DFT results

## the reaction COOH* → COH* + O* on Ru(10-11)
RPBE//rev-vdW-DF2 results
remark: not checked against measurements
reaction energy at infinite separation of the adsorbed species: -0.98 eV